Simulation summary

crystal  space group  system  method  remark  result  measured
Ga2PAs  P3m1  sulfur dopant on a phosphorus site (SP), 25% S  GGA-PBE  -  calculated electronic gap between occupied and empty levels 0.000 eV  -
β-Ge3N4  P63/m  C substituting for N (site 1 of 2), 1 in 16  HSE06@PBE  -  calculated electronic gap between occupied and empty levels 2.055 eV; total spin moment per cell 1 μB; largest on-site spin moment 0.247 μB  -
Ga3AlS6  R3  lead dopant on a gallium site (PbGa) (site 2 of 3), 1 in 9  r²SCAN  -  calculated electronic gap between occupied and empty levels 0.000 eV  -
SnBiSbTe4  R3m  neutral tellurium vacancy defect (VTe) (next to 3 Sb and 3 Sn), 28-atom cell  rev-vdW-DF2  -  calculated electronic gap between occupied and empty levels 0.139 eV; calculated largest gap near E_F 0.224 eV  -
β-tritin tetranitride  -  -  LDA  -  calculated electronic gap between occupied and empty levels 0.104 eV; calculated largest gap near E_F 0.246 eV  Sn3N4 (γ, spinel, Fd-3m): band gap 1.6 eV (direct, approximate)
sulvanite Cu3NbSe4  P-43m  Re substituting for Nb, 1 in 4  B3LYP  -  calculated electronic gap between occupied and empty levels 1.628 eV; total spin moment per cell 2 μB; largest on-site spin moment 1.306 μB  -
HgZnSSe  P3m1  arsenic dopant on a selenium site (AsSe) (site 2 of 3), 1 in 9  LDA  -  calculated electronic gap between occupied and empty levels 0.000 eV  -
cubic Laves phase Au2Pb  -  bismuth dopant on a lead site (BiPb), 1 in 8  LDA (VWN)  -  calculated electronic gap between occupied and empty levels 0.000 eV  -
GeSiCSn  P3m1  neutral Si vacancy (next to 1 C), 32-atom cell  PBE0  doubtful: the moment doesn't fit the electron count, so bands are partly filled on this k-mesh  calculated electronic gap between occupied and empty levels 0.000 eV; total spin moment per cell 1.5 μB; largest on-site spin moment 0.399 μB  -
In2Ga2P3As  R3m  germanium dopant on a gallium site (GeGa) (site 2 of 2), 1 in 8  vdW-DF-C09  -  calculated electronic gap between occupied and empty levels 0.000 eV  -
Zr2Sn2S5Se3  Cm  -  GGA-PBEsol  -  calculated electronic gap between occupied and empty levels 0.062 eV  -
WZ indium monoarsenide  -  neutral arsenic-on-indium antisite defect (AsIn), 36-atom cell  r²SCAN  -  calculated electronic gap between occupied and empty levels 0.000 eV  -